{"formula": "Cu5Ru3Ta8", "sg": "P4mm", "xc": "OFR2", "DOS near EF (about ±0.4 eV) [states/eV per atom]": 0.546}
{"formula": "CFe2V", "sg": "Pna2_1", "case": "uniaxial strain ε = -2.25% along [100]", "xc": "BEEF-vdW", "DOS near EF (about ±0.4 eV) [states/eV per atom]": 0.895, "spin polarization around the Fermi energy [%]": -21.51, "largest atomic spin magnetic moment [Bohr magnetons]": 1.111}
{"formula": "MoP2V", "sg": "P-6m2", "xc": "DFT-r2SCAN", "DOS near EF (about ±0.4 eV) [states/eV per atom]": 0.522, "relative energy vs. P63/mmc ordering [meV/atom]": 39.94}
{"formula": "Ga4Hf5", "sg": "P6_3/mcm", "case": "at the lattice parameters of Hf5Al4", "xc": "DFT-HSE06", "DOS near EF (about ±0.4 eV) [states/eV per atom]": 0.691, "elastic tensor component C11 [GPa]": 185.9, "elastic tensor component C12 [GPa]": 103.1, "elastic tensor component C13 [GPa]": 72.16, "elastic tensor component C33 [GPa]": 171.6, "elastic tensor component C44 [GPa]": -46.35}
{"formula": "Se10Ti4Zr", "sg": "P-3m1", "case": "under an applied pressure of 3 GPa", "xc": "optB86b-vdW", "DOS near EF (about ±0.4 eV) [states/eV per atom]": 0.372}
{"formula": "MoPdVW", "sg": "P4mm", "case": "P4mm chemical order, 43% hetero-pairs", "xc": "r2SCAN+SOC", "DOS near EF (about ±0.4 eV) [states/eV per atom]": 0.649}
{"formula": "Al9Ga3N2", "sg": "P-3m1", "xc": "HSEsol", "DOS near EF (about ±0.4 eV) [states/eV per atom]": 0.284}
{"formula": "C20H20F6O4PS12", "sg": "P-1", "case": "uniaxial strain ε = +1.5% along [010]", "xc": "TM", "DOS near EF (about ±0.4 eV) [states/eV per atom]": 0.068}
{"formula": "La4Pd3Rh", "sg": "P-1", "case": "P1 chemical order, 50% hetero-pairs", "xc": "DFT-PBEsol", "DOS near EF (about ±0.4 eV) [states/eV per atom]": 0.693, "relative energy vs. Cm ordering [meV/atom]": -2.553}
{"formula": "Al2PdSr", "sg": "P2_1/m", "xc": "r2SCAN+rVV10", "DOS near EF (about ±0.4 eV) [states/eV per atom]": 0.437}
{"formula": "4Hc-Se2Ta", "case": "shear strain of +4.5% between the [11-20] and [0001] directions", "xc": "rev-vdW-DF2", "DOS near EF (about ±0.4 eV) [states/eV per atom]": 0.677, "energy relative to the unstrained structure [meV/atom]": 1.761, "shear stress [GPa]": 0.530}
{"formula": "AgCdY10", "sg": "I4/mmm", "xc": "DFT-r2SCAN", "DOS near EF (about ±0.4 eV) [states/eV per atom]": 1.435}
{"formula": "Al5GaN2PSb3", "sg": "Cm", "xc": "DFT-r2SCAN", "DOS near EF (about ±0.4 eV) [states/eV per atom]": 0.090}
{"formula": "CuK7O4", "sg": "Imm2", "case": "at the lattice parameters of K7NaO4", "xc": "DFT-r2SCAN", "DOS near EF (about ±0.4 eV) [states/eV per atom]": 0.393}
{"formula": "Cr2NbO8Ti", "sg": "C222", "xc": "r2SCAN+SOC", "DOS near EF (about ±0.4 eV) [states/eV per atom]": 0.184, "largest atomic spin magnetic moment [Bohr magnetons]": 2.483, "max. abs. orbital moment on a single atom [Bohr magnetons]": 0.033}
{"formula": "Si2CGe", "sg": "Cm", "case": "+1.5% biaxial strain in the (001) plane", "xc": "PBEsol+D3(BJ)", "DOS near EF (about ±0.4 eV) [states/eV per atom]": 0.103}